First-principles data

formula  space group  method  result
Sn₂Ga₃NiY₃  P-62m  r2SCAN  Drude plasma frequency 3.50 eV; root mean square (RMS) electron velocity on the Fermi surface 4.35 ×10⁵ m/s; ρλ 19.0 ×10⁻¹⁶ Ω m²; minimum plasma frequency 3.34 eV; highest plasma frequency ω_p in any direction 3.58 eV; best-axis ρλ 18.4 ×10⁻¹⁶ Ω m²
CrTaP  Pnma  r2SCAN  Drude plasma frequency 2.37 eV; root mean square (RMS) electron velocity on the Fermi surface 2.78 ×10⁵ m/s; ρλ 27.1 ×10⁻¹⁶ Ω m²; minimum plasma frequency 2.26 eV; highest plasma frequency ω_p in any direction 2.42 eV; best-axis ρλ 24.8 ×10⁻¹⁶ Ω m²
Rh₂RuLaB  P4/mmm  r2SCAN  Drude plasma frequency 4.36 eV; root mean square (RMS) electron velocity on the Fermi surface 4.04 ×10⁵ m/s; ρλ 11.4 ×10⁻¹⁶ Ω m²; minimum plasma frequency 4.08 eV; highest plasma frequency ω_p in any direction 4.86 eV; best-axis ρλ 9.18 ×10⁻¹⁶ Ω m²
Heusler SnPd₂Yb  -  r2SCAN  Drude plasma frequency 5.07 eV; root mean square (RMS) electron velocity on the Fermi surface 2.97 ×10⁵ m/s; ρλ 9.86 ×10⁻¹⁶ Ω m²; current spin polarization 36 %